Relaxed structures from a DFT study of the reaction HCOOH* → COOH* + H* on Rh(211) precovered with 2.8 CH2CHCH2 per nm²

They can include metastable forms and reference structures, such as a clean host or a free molecule. Learned potentials proposed many of the starting structures, and made any amorphous part.

A slab (C9H15Rh72), relaxed in rev-vdW-DF2 with the first 36 atoms held:
96
Lattice="10.4379 0 0 -2.0876 10.227 0 0 0 25" pbc="T T F"
Rh 9.394 0.852 6
Rh 7.307 2.557 6
Rh 5.219 4.261 6
Rh 3.131 5.966 6
Rh 1.044 7.67 6
Rh -1.044 9.375 6
Rh 3.479 0 6.778
Rh 1.392 1.704 6.778
Rh -0.696 3.409 6.778
Rh 7.654 5.114 6.778
Rh 5.567 6.818 6.778
Rh 3.479 8.523 6.778
Rh 5.915 0.852 7.556
Rh 3.827 2.557 7.556
Rh 1.74 4.261 7.556
Rh -0.348 5.966 7.556
Rh 8.002 7.67 7.556
Rh 5.915 9.375 7.556
Rh 0 0 8.334
Rh 8.35 1.704 8.334
Rh 6.263 3.409 8.334
Rh 4.175 5.114 8.334
Rh 2.088 6.818 8.334
Rh 0 8.523 8.334
Rh 2.436 0.852 9.112
Rh 0.348 2.557 9.112
Rh 8.698 4.261 9.112
Rh 6.611 5.966 9.112
Rh 4.523 7.67 9.112
Rh 2.436 9.375 9.112
Rh 6.959 0 9.89
Rh 4.871 1.704 9.89
Rh 2.783 3.409 9.89
Rh 0.696 5.114 9.89
Rh -1.392 6.818 9.89
Rh 6.959 8.523 9.89
Rh 3.128 5.963 10.645
Rh 9.38 0.843 10.657
Rh 7.297 2.547 10.657
Rh 5.209 4.251 10.659
Rh 1.041 7.661 10.65
Rh -1.057 9.364 10.655
Rh 1.354 1.697 11.438
Rh 9.725 3.39 11.434
Rh 7.649 5.09 11.419
Rh 5.555 6.8 11.406
Rh 3.47 8.509 11.397
Rh 1.372 10.213 11.4
Rh 5.909 0.861 12.193
Rh 3.839 2.545 12.19
Rh 1.737 4.259 12.178
Rh -0.369 5.976 12.196
Rh 8.007 7.67 12.189
Rh 5.92 9.382 12.215
Rh 8.325 1.683 13.003
Rh 6.26 3.413 13.022
Rh 4.171 5.118 13.037
Rh 2.083 6.817 13.04
Rh 0.01 8.525 13.027
Rh 8.338 10.207 13.014
Rh 2.416 0.838 13.683
Rh 6.59 5.949 13.689
Rh 4.504 7.663 13.703
Rh 2.418 9.349 13.684
Rh 0.337 2.519 13.841
Rh 8.676 4.25 13.78
Rh 2.776 3.389 14.394
Rh 0.726 5.118 14.411
Rh 4.815 1.656 14.489
Rh -1.381 6.814 14.478
Rh 6.911 8.456 14.461
Rh 4.791 10.191 14.479
H 9.695 1.153 15.85
H 7.896 2.821 15.827
C 8.599 3.658 15.804
C 0.013 1.942 15.867
C -0.452 3.281 15.969
H 0.964 1.674 16.34
H 0.236 4.028 16.408
H 8.268 4.528 16.381
H -0.229 8.254 16.413
C 6.595 0.433 16.514
C 5.674 1.562 16.522
C -0.808 7.324 16.451
C 7.446 8.627 16.478
C 4.259 1.453 16.552
C 8.212 7.402 16.551
H 8.026 9.549 16.605
H 3.794 0.474 16.71
H 6.101 2.556 16.689
H 7.597 0.655 16.906
H 3.676 2.306 16.913
H -0.294 6.487 16.933
H 7.667 6.512 16.88
H 4.095 9.72 16.912
H 6.495 8.624 17.022
